Simulation summary

compound; symmetry; system; theory; remark; result
double perovskite Cs2CuBiCl6; -; pressurized to 4 GPa; optB88-vdW; -; hole effective mass m_h* harmonically averaged over directions 0.402 m_0
rhombohedral PbHgS2; No. 166; -; r2SCAN; doubtful; hole effective mass m_h* harmonically averaged over directions 0.328 m_0
half-Heusler TiPtGe; -; (001) biaxial strain, ε = +1.6%; PBEsol; -; "hole effective mass m_h* harmonically averaged over directions 0.636 m_0; strain energy per atom 5.013 meV atom⁻¹; mean in-plane stress (negative in compression) 3.001 GPa"
monoclinic Ca3Ga2N4; No. 15; fixed Ca3Al2N4 cell; PBE; -; hole effective mass m_h* harmonically averaged over directions 0.550 m_0
La2TaNbO8; P2; +1% uniaxial strain along [001]; PBEsol; -; "hole effective mass m_h* harmonically averaged over directions 1.914 m_0; strain energy per atom 0.693 meV atom⁻¹; applied uniaxial stress (σ > 0 for tension) 1.813 GPa"
orthorhombic GeSnO4; No. 31; -; PBEsol; -; hole effective mass m_h* harmonically averaged over directions 1.417 m_0
AgHgAsS3; Cc; -3% biaxial strain in the (001) plane; PBEsol; doubtful; hole effective mass m_h* harmonically averaged over directions 0.750 m_0
trigonal Sc5InN6; No. 164; -; PBE; -; hole effective mass m_h* harmonically averaged over directions 0.389 m_0